{"formula": "ZnTe", "sg": "F-43m, no. 216", "case": "(110) cleavage, cleaved between atomic layers 2.16 Å apart, each surface terminated by both Zn and Te", "xc": "DFT-r2SCAN", "rigid separation energy (at a rigid opening of 1.4 Å) [J/m²]": 0.935, "rigid separation energy (at a rigid opening of 1.9 Å) [J/m²]": 1.106, "rigid separation energy (at a rigid opening of 2.6 Å) [J/m²]": 1.215, "rigid separation energy (at a rigid opening of 3.6 Å) [J/m²]": 1.262, "rigid separation energy (rigidly separated, far apart) [J/m²]": 1.279}
{"formula": "gas-phase ligand exchange MoO2(acac)2 + Zn(C2H5)2 → MoO2(C2H5)(acac) + Zn(C2H5)(acac)", "case": "acac: acetylacetonate", "xc": "PW6B95-D3(BJ)//ωB97X-D3(BJ)", "remark": "not checked against measurements", "reaction enthalpy at 298 K [kJ/mol]": -28.5}
{"formula": "layered hexagonal (held flat) AlN with Mg on 8.33% of the cation sites and Ti on 8.33% of the cation sites", "case": "clamped to the wurtzite phase's (0001) plane at -1% biaxial strain, one quasi-random Al40Mg4Ti4N48 cell", "xc": "DFT (LDA)", "remark": "not checked against measurements", "lattice constant a [Å]": 3.100, "lattice constant c [Å]": 4.400}
{"formula": "cubic Y2O3", "case": "N_O, overall spin moment 2 μB when the defect charge is +3, 1 μB when it is +2", "xc": "DD-r²SCAN + one-dimensional multiphonon theory with HSE06 coupling", "remark": "it has rearranged away from the named sites; one charge is never the lowest (negative U); the host also self-traps holes; the repulsion is overstated; such values missed their lab check badly, and real capture can be far faster", "direct multiphonon capture cross-section at 300 K (hole capture at charge +2) [cm²]": 1.1e-22}